DFT results

Within LDA, wurtzite AlN with 16.7% Mg and 16.7% Hf on the cation sublattice ((0001) film at 0% biaxial strain, one quasi-random Al32Mg8Hf8N48 cell) (remark: not checked against measurements) is found to have a clamped static relative permittivity perpendicular to the c axis of 9.29 and a static dielectric constant along c at fixed strain of 12.61.